Simulation summary

1. FeSi-type RuSi [P213], interstitial Li: DD-RSH-CAM (remark: a lower state may be missing; the carriers may be the host's own; a further charge may be stable; this method missed its lab check) highest stable defect charge state 1 e, lowest stable net charge 0.00 e
2. •Si≡Si3 defect near the HfSiO4/Si(001) interface, 0.5 Å into the Si from interface 2, the lower (001) face of Si against HfSiO4, total charge 0, reaction: Si-H + HF → Si-F + H2: HSE (remark: one path at one site in one model; not checked against measurements) activation energy of the forward reaction 1.52 eV, activation energy of the reverse reaction 1.93 eV, energy difference between final and initial states, E_f − Ei -0.41 eV
3. zinc-blende ZnS [F-43m], P on S's site, net spin 0 μB at charge +3 and 1 μB at charge +2: r²SCAN (remark: it has rearranged away from the named sites; one charge is never the lowest (negative U); one vibration describes it poorly; one charge would lose its carrier to a band; from an extrapolated curve; such barriers missed their lab check, and real ones can be far lower) electron capture barrier Eb (classical, CCD, initial charge state q = +3) 0.44 eV, nonradiative electron capture barrier in the Marcus approximation, charge state +3 before capture 0.30 eV, Marcus barrier for hole capture in charge state +2 0.75 eV
4. a 6-atom Re cluster on bare C54-TiSi2(001), unreacted with the surface: GGA-PBEsol (remark: the same calculation in r2SCAN+rVV10 missed its lab check; rests on an intact structure that is metastable against reacting with the surface; the thin slab distorts; the surface is metastable, as it has a lower form) heaped or upright form energy, taken relative to the flat-lying form 0.09 eV
5. amorphous phase of In-Ga-Zn-O with 1:3:6 cation stoichiometry, Zn atom (bonded to 4 O; 2.71 Å from the defect) at an O vacancy (charge +2; the missing O was bonded to 1 Ga and 2 Zn; nearest metals Zn at 1.8 Å, Ga at 2.4 Å, Zn at 2.5 Å, Zn at 2.7 Å and Ga at 2.8 Å): HSE06 on r2SCAN geometries (remark: such values missed their lab check; a learned potential made the glass; includes a lasting rearrangement of the glass) electric quadrupole interaction constant C_Q(⁶⁷Zn) 38.3 MHz
6. amorphous phase of In-Ga-Zn-O with 1:4:1 cation stoichiometry, In atom (bonded to 6 O; 3.95 Å from the defect) at an O vacancy with one H 3.1 Å away (charge -1; as H on metal; the missing O was bonded to 3 Ga; the metals nearest to the vacant site are Ga at 1.6 Å, Ga at 2.3 Å, Ga at 2.6 Å, Ga at 3.0 Å and Zn at 3.2 Å): LAK on r2SCAN geometries (remark: such values missed their lab check, which had only other elements; a learned potential made the glass; it may ionize in a larger cell; metals trap two of the electrons, and in HSE06 such forms are almost never as stable as charge +1; includes a lasting rearrangement of the glass) ¹¹⁵In quadrupolar coupling constant C_Q 325 MHz
7. isolated Mg adatom on clean anatase TiO2(101): rev-vdW-DF2 (remark: the same calculation in r2SCAN+rVV10 missed its lab check on barriers; the adatom is metastable, as it's lower once it enters or rearranges the surface; it may sink or react before it hops; it lies within the top layers, so is no ordinary adatom) Ea for hopping along the fast-diffusion direction 1.617 eV, Ed (hopping, second easiest direction) 2.369 eV
8. single interstitial Sc atom in a-Si2N2O, Fermi level at the middle of the band gap: DD-PBE0 on r2SCAN geometries (remark: not checked against measurements; a learned potential made the glass; the guest binds to a flaw of the glass in some cells) minimum-energy charge state q 1 e
9. ZrB2 [P6/mmm], Pt substitutional on Zr: r²SCAN (remark: not checked against measurements; may not be converged with the cell's size) heat of solution of platinum (references: bulk Pt and bulk Zr) 5.56 eV
10. CdSe [P6_3mc], interstitial lithium atom at an I₂-type stacking fault on (0001), q = +1, with respect to the lowest-energy bulk site on the polar fault's low-energy side: HSE06 on r2SCAN geometries (VASP) (remark: not checked against measurements; uncertain by about 0.01 eV from the potential step across the fault) site energy at 1.3 Å from the fault center toward the anion face, next to 4 Se -0.178 eV
11. the reaction Hf(cyclo[CCHCHCHCH])Cp(NH)* → Hf(cyclo[CCHCHCHCH])(Cp)* + NH* on Hf/N-terminated HfN(100): RPBE//rev-vdW-DF2 transition-state energy relative to the adsorbed reactant 2.19 eV
12. MgAl2O4 [Fd-3m], spinel, [110] tension, all other stress components relaxed: GGA-PBEsol (remark: not checked against measurements; in r2SCAN an instability sets in before the peak) critical engineering strain εc at peak tensile stress 32.5 %